| crystal | symmetry | theory | result |
|---|---|---|---|
| Sr2ZrTiO6 | P4/mbm | PBEsol | electron effective mass 0.64 mₑ |
| hexagonal CuGeIn$_{2}$O$_{6}$ | P$\bar{6}$m2 | PBEsol+D3(BJ) | largest atomic spin magnetic moment 0.598 μB |